## bare Au(111), ordered monolayer of the sulfonic acid C10H5F17O3S (R-SO3H → RSO3* + ½ H2, R = 1H,1H,2H,2H-perfluorodecyl), 3.43 molecules per nm², 1 per cell
BEEF-vdW on rev-vdW-DF2 geometries results
remark: this kind of calculation missed its lab check; such changes were mostly too negative; without the herringbone reconstruction
ΔΦ: 1.53 eV